Computed values

compound & space group & theory & density of states N(E) averaged over approximately EF ± 0.2 eV [states/eV per atom] & Fermi velocity averaged over the Fermi surface [10⁵ m/s] \\
\hline
GaFeV & I4mm, tetragonal & r2SCAN+rVV10 & 0.494 & 2.236 \\